First-principles data

TlDyP2Se6 [P21]
functional: r2SCAN+rVV10
mean Bader basin volume (Tl): 29.6 Å³
mean Bader basin volume (Dy): 16.8 Å³
mean Bader basin volume (P): 14.7 Å³
mean Bader basin volume (Se): 30.4 Å³

monoclinic La$_3$ZnAl$_3$ [C2/m]
functional: r2SCAN
mean Bader basin volume (La): 26.8 Å³
mean Bader basin volume (Zn): 24.5 Å³
mean Bader basin volume (Al): 27.4 Å³

AlPoBr [P21/c]
functional: r2SCAN+rVV10
mean Bader basin volume (Al): 9.0 Å³
mean Bader basin volume (Po): 49.9 Å³
mean Bader basin volume (Br): 42.2 Å³

triclinic C$_2$H$_{18}$N$_8$O$_8$P$_2$ [P$\bar{1}$]
functional: r2SCAN+rVV10
mean Bader basin volume (C): 4.2 Å³
mean Bader basin volume (H): 2.5 Å³
mean Bader basin volume (P): 2.9 Å³
mean Bader basin volume (O): 17.1 Å³
mean Bader basin volume (N): 15.3 Å³